First-principles data

PW6B95-D3(BJ)//ωB97X-D3(BJ) gives the gas-phase oxidative addition of CH4 to the rhodium complex Rh(hfac)(CO)2, yielding RhH(hfac)(CH3)(CO)2 (hfac: hexafluoroacetylacetonate) (remark: the same calculation in ωB97M-V missed its lab check on activation energies) an enthalpy of activation at 298 K (singlet pathway, from separated reactants) of 167.3 kJ/mol.
LAK on r²SCAN geometries gives a Ga atom (bonded to 5 O and 1 H; to 4 O without the defect; 1.80 Å from the defect) at interstitial H (charge -1; as H on metal; nearest metals Ga at 1.7 Å, Ga at 1.8 Å, Ga at 2.6 Å, Ga at 2.9 Å and Ga at 3.2 Å) in amorphous Ga2O3 (remark: such values missed their lab check; a learned potential made the glass; usually not the lowest form at this charge) a C_Q (e²qQ/h) of ⁷¹Ga of -11.3 MHz.
rev-vdW-DF2 predicts that solid Y(hmds)(C10H9)2 (C10H9 has SMILES Cc1cc2cccc[c-]2c1) (hypothetical molecular crystal built by substitution into the Gd analogue's structure, P21/c, 4 f.u. per primitive cell) has a crystal density of 1.350 g/cm³ and a unique-axis cell parameter of 15.322 angstrom.
rev-vdW-DF2 gives the reaction Al(N(CH3)2)2(acac)* → Al(N(CH3)2)2* + acac* on Al-terminated Ni2Al3(10-11) (acac: acetylacetonate) (remark: this method missed its lab check; the saddle has no imaginary mode on a rigid slab) a reaction barrier measured from the adsorbed reactant of 0.94 eV and an apparent activation barrier, referenced to the gas-phase reactant of -2.61 eV.
RPBE//r²SCAN+rVV10 gives the reaction S(g) → S(surface) on S-covered Ir(100) at a coverage of 10.2 S atoms/nm², starting from the clean surface (1.18 nm² slab cell) (remark: r2SCAN+rVV10 missed its lab check) a coverage-averaged reaction energy, 0 → this coverage of -4.19 eV.
BEEF-vdW on rev-vdW-DF2 geometries predicts that an ordered monolayer of the carboxylic acid C8H8O2 (R-COOH → RCOO* + ½ H2, R = benzyl) on bare Cu(111) substrate (4.55 × 10¹⁴ molecules/cm², 2 per cell) (remark: this kind of calculation missed its lab check; such changes were mostly too negative) has a change in work function after coating (Δφ) of -0.64 eV.
r²SCAN gives a freestanding [100]-oriented nanowire, 0.61 nm in diameter, of orthorhombic Ru2 Si1 (space group #62) (12-atom Ru8Si4 repeat unit, axial transport at 300 K) (remark: not checked against measurements; magnetic here, unlike the bulk, perhaps spuriously; functionals differ widely on its moments; gapped, so only thermal carriers conduct and the value is very unsure) a ballistic conductance of 0.295 G₀, a Sharvin conductance per unit cross section G_Sh/A of 0.0770 ×10¹⁵ S/m², a ballistic conductance per unit area relative to bulk of 0.154 and a relative conductivity σ/σ_bulk (constant-τ approximation, same τ for both) of 0.0799.
PBEsol at r²SCAN's lattice gives the (Y_Al–N_i) defect complex in Al1 N1 (C1 geometry, q = +2) a length of the defect's N-N bond of 1.213 angstrom.
DD-PBE0 gives interstitial H in amorphous In-Ga-Zn oxide (In:Ga:Zn = 3:1:1) (168-atom sample no. 8, Fermi level at the conduction band minimum, against ½H2) (remark: a learned potential made the glass; the activation energy is too high, to judge by measurements) a formation plus migration energy for long-range diffusion, from the lowest-energy site, charge state +1 of 0.25 eV.
r²SCAN gives an In atom (bonded to 7 O; 3.72 Å from the defect) at interstitial H (charge +1; as a hydroxyl; nearest metals In at 2.5 Å, In at 2.5 Å, In at 2.7 Å, Ga at 2.7 Å and Ga at 2.7 Å) in amorphous In-Ga-O with In:Ga = 1:2 (remark: not checked against measurements; a learned potential made the glass; without the cell's charged background, about 0.2 eV higher per unit of positive charge; with the core hole its sign may differ) an In 1s BE shift (initial state only) vs. mean In BE of the defect-free film of 0.00 eV and an In 1s binding energy shift without final-state effects, relative to the same atom in the absence of the defect of 0.02 eV.
HSE06 ΔSCF on r²SCAN+rVV10 geometries predicts that a C atom (in C9H23HfN2O; bonded to 3 H and C; one of 4 alike) of the adsorbed product of the step O-Hf(NEtMe)3* + iPrOH → O-Hf(NEtMe)2(OiPr)* + HNEtMe (earlier: Hf(NEtMe)4 binds at O-H and loses NEtMe as HNEtMe) on (101) surface of α-cristobalite SiO2 with a single-silanol density of 4.9 nm⁻² (coverage 0.61 × 10¹⁴ cm⁻²) (remark: not checked against measurements; the product may have lower forms) has a C 1s CLS referenced to C bonded to 3 H and C in the free iPrOH molecule, mean of 2 such atoms of -0.74 eV.
optB88-vdW//rev-vdW-DF2 predicts that the cleavage reaction H2O2(a) → 2 OH(a) on the CH2CHCH2-covered Mo(110) facet (2.7 CH2CHCH2 per square nanometre) (slab cell with a surface area of 1.12 nm²) (remark: the same calculation in rev-vdW-DF2 missed its lab check on clean surfaces' barriers; no saddle, as the path falls straight to the products; a reactant or product has no intact minimum) has an energy of the highest point on the proposed reaction path with respect to the isolated adsorbed products of 5.18 eV and an apparent activation energy along the proposed path, relative to the reactant in the gas phase of -0.81 eV.
LAK ΔSCF on r²SCAN geometries gives an O atom (neighbours Zn at 1.95 Å (which has 4 O), Zn at 1.97 Å (4 O), Zn at 2.14 Å (4 O), In at 2.19 Å (5 O); 2.58 Å from the defect) at interstitial H (charge -1; as H on metal; nearest metals Zn at 1.7 Å, Zn at 1.8 Å, Zn at 2.4 Å, Zn at 3.0 Å and Zn at 3.3 Å) in amorphous In-Zn-O with In:Zn = 1:3 (remark: not checked against measurements; a learned potential made the glass; it may ionize in a larger cell; usually not the lowest form at this charge; without the cell's charged background, about 0.2 eV higher per unit of positive charge) an O 1s core-level shift (CLS) from the mean O binding energy in the pristine film of -0.69 eV.
r²SCAN+rVV10 predicts that an ordinary Si-Si bond in the interfacial region of SiO2 on relaxed Si0.5Ge0.5(001) (0.7 Å into the Si0.5Ge0.5 from interface 2, total charge 0, reaction: Si-Si + HF → Si-F + H-Si) (remark: one path at one site in one model; not checked against measurements) has an activation barrier in the forward direction of 1.50 eV, an E_a,rev of 1.71 eV and a reaction energy, ΔE of -0.21 eV.
ωB97M-V/SMD//B3LYP-D4 predicts that the breaking of the Si-N bond in a cluster model of SiCN, SiF3-N(CH3)2, by HF with H3O⁺ participation in the aqueous phase (microsolvated by 3 additional H2O, c(preassociated etchant) = 1 mol/L, associative path) (remark: this method missed its lab check; the change with temperature is unreliable; ωB97M-V's Si-N barriers are far below those from measured etch rates) has a Gibbs energy of activation at 80 °C taken as the largest increase from the reactants or any preceding minimum of 69.8 kJ/mol and a common logarithm of the transition-state theory (TST) rate per bond per second with 1 molar pre-associated etchant at 80 °C of 2.5.
r²SCAN+rVV10 predicts that octafluorocyclobutane adsorbed on hydroxylated rutile SnO2(110), with 4.7 terminal OH and 4.7 bridging OH per nm² (intact molecule, surface coverage 0.78 nm^-2) (remark: not checked against measurements; depends on the slab's thickness) has an adsorption energy E_ads (negative = exothermic) of -0.49 eV.
r²SCAN-D4/SMD//B3LYP-D4 gives the reaction of H3PO4 with SiF3–OSiH3 (model compound for SiO2) that cleaves the Si–O linkage in aqueous solution (1 M etchant, 2 more waters treated explicitly, associative channel, distinct from the lowest-lying path found) (remark: this method missed its lab check) a Gibbs energy of activation at 25 °C taken as the largest increase from the reactants or any preceding minimum of 49.0 kJ/mol.
HSE06 on r²SCAN geometries predicts that an O atom (bonded to 3 In; to 4 In without the defect; 3.02 Å from the defect) at an O vacancy holding one H (charge -1; as H on metal; the missing O was bonded to 3 In; nearest metals In at 2.0 Å, In at 2.1 Å, In at 2.3 Å, In at 3.1 Å and In at 3.3 Å) in amorphous In-Ga-Zn oxide (In:Ga:Zn = 4:1:1) (remark: such values missed their lab check; a learned potential made the glass; metals trap two of the electrons, and in HSE06 such forms are almost never as stable as charge +1; includes a lasting rearrangement of the glass) has an electric quadrupole coupling constant C_Q of the O-17 nucleus of 4.96 MHz.
binary-encounter-Bethe (BEB) theory on G0W0 levels//ωB97X-D3(BJ) predicts that gaseous As(OMe) (name: methoxoarsenic) (remark: not checked against measurements) has a total cross section for ionization by electron impact at 10 eV of 0.323 Å², a total cross section for ionization by electron impact at 12 eV of 0.834 Å², a total cross section for ionization by electron impact at 15 eV of 1.86 Å², a total cross section for ionization by electron impact at 20 eV of 3.73 Å², a total cross section for ionization by electron impact at 30 eV of 6.39 Å² and a total cross section for ionization by electron impact at 50 eV of 8.43 Å².
HSE gives the Ir_i defect in beta-Si3N4 (charge +2, spin 1/2, about Ci symmetry, nucleus: Si with 4 N at 1.72 to 1.81 Å, 3.45 Å from the atom with the most spin, mean of 2 alike) a net spin within the atom's Voronoi cell of 0.000 electrons.
TASK predicts that a near-interface Si vacancy in Si2N2O/Si(001) (depth 7.8 Å in Si (interface 1), site coordinated by 4 Si) (remark: one site in one model; one charge is only metastable; a nearby site is lower; a lower state of another sort isn't counted; the same calculation in HSE06 missed its lab check) has a trap energy E_T − E_V for the +2/+1 transition, referenced to the Si valence band of -0.37 eV and a trap energy E_T − E_V for the +1/0 transition, referenced to the Si valence band of -0.25 eV.
r²SCAN+rVV10//rev-vdW-DF2 predicts that the dissociation step *CHCCHCHCO → *CHCHCCH + *CO on the (111) facet of Pt (remark: the same calculation in rev-vdW-DF2 missed its lab check) has a reaction barrier measured from the adsorbed reactant of 0.79 eV.
r²SCAN predicts that an In atom (bonded to 6 O; 2.86 Å from the defect) at interstitial H (charge -1; as a hydroxyl; nearest metals Zn at 2.6 Å, In at 2.6 Å, In at 2.9 Å, In at 2.9 Å and In at 3.0 Å) in a-In–Ga–Zn–O with cation ratio In:Ga:Zn = 2:1:2 (remark: such values missed their lab check, which had only other elements; a learned potential made the glass; it may ionize in a larger cell; metals trap two of the electrons, and in HSE06 such forms are almost never as stable as charge +1) has an indium-115 quadrupolar coupling C_Q of -189 MHz and a η (EFG) of 0.72.
r²SCAN predicts that an O atom (bonded to 2 In and 2 Ga; 3.64 Å from the defect) at an O vacancy (charge 0; the missing O was bonded to 1 In and 2 Ga; nearest metals In at 1.8 Å, Ga at 1.8 Å, Ga at 2.7 Å, Ga at 3.0 Å and In at 3.6 Å) in amorphous In-Ga-O with In:Ga = 2:1 (remark: not checked against measurements; a learned potential made the glass; the structure isn't a minimum in HSE06; it may ionize in a larger cell; with the core hole its sign may differ) has an O 1s BE shift (initial state only) vs. mean O BE of the defect-free film of -0.23 eV and an O 1s binding energy shift without final-state effects, relative to the same atom in the absence of the defect of -0.07 eV.